Calculated properties

monoclinic Nb2PtTe6 [C2/m, monoclinic]; r²SCAN+rVV10; stiffness coefficient c44: 14.8 GPa; stiffness coefficient c55: 12.8 GPa; stiffness coefficient c66: 12.0 GPa; stiffness coefficient c15: 5.7 GPa; stiffness coefficient c25: 0.9 GPa; stiffness coefficient c35: 5.8 GPa
monoclinic ordered Rb1.5Na0.5FeCl4 [C2/m, monoclinic]; r²SCAN+U+rVV10 shifted to the HSE06 gap; static refractive index n(0): 1.63; ε_inf: 2.66; real part of the complex refractive index at 589 nm: 1.65; birefringence Δn at long wavelengths: 0.034; birefringence at 589 nm: 0.038; Abbe number Vd: 40
SbICl6 [P-1]; r²SCAN+rVV10 shifted to the HSE06 gap; calculated absorption onset energy minus bandgap: 0.02 eV; lowest photon energy with direct absorption coefficient α_dir ≥ 10 μm⁻¹: 2.62 eV; coefficient of direct absorption for 589 nm light: 0.00 per μm; ideal solar cell efficiency for a 0.5 μm thick absorber with direct absorption only: 15.9 %
monoclinic MgAgInSn [Cm, monoclinic]; r²SCAN; Ag 4d electron count per atom (filled states): 9.8; mean energy of the filled silver 4d states measured from the Fermi level: -5.52 eV; In 5s electron count per atom (filled states): 1.5; mean energy of the filled indium 5s states measured from the Fermi level: -5.39 eV; In 5p electron count per atom (filled states): 2.3; mean energy of the filled indium 5p states measured from the Fermi level: -3.39 eV
IrPS [Pca21]; r²SCAN shifted to the HSE06 gap; lowest photon energy with direct absorption coefficient α_dir ≥ 1 μm⁻¹: 3.33 eV; calculated absorption onset energy minus bandgap: 0.76 eV; lowest photon energy with direct absorption coefficient α_dir ≥ 10 μm⁻¹: 3.41 eV; coefficient of direct absorption for 589 nm light: 0.00 per μm; ideal solar cell efficiency for a 0.5 μm thick absorber with direct absorption only: 1.5 %
triclinic C10H10N2S6 [P-1, triclinic]; r²SCAN+rVV10; E_form: 0.0 eV atom⁻¹
tetragonal Hf2FeIr9 [P4/mmm, tetragonal]; r²SCAN; local magnetic moment on Fe: 3.25 Bohr magnetons
triclinic C28H28O2P2 [P-1, triclinic]; r²SCAN+rVV10; n-type DOS effective mass: 7.7 m₀; effective density of states in the conduction band at 300 K: 5.4e+20 per cm³; gap to the next-higher conduction band: 0.04 eV; mh*: 7.7 m₀; hole DOS effective mass: 7.5 m₀; effective valence band density of states (300 K): 5.2e+20 per cm³